Calculated properties

Formula	System	Method	Displacement of the most displaced slab atom as the departing SiF3 clears the surface [Å]
initially bare Si(100), with buckled dimers (p(2×2)), then modified (added F: 13.5 per nm²)	recoil ejection of SiF3 from the surface, kick along the outward normal to the group SiF3 as a whole, which has 1 Si-Si bond to the surface and whose Si lies 1.24 Å below the highest atom, 1.18 nm² cell at 0 K, one trajectory after a recoil of 4.865 eV	r²SCAN molecular dynamics	0.49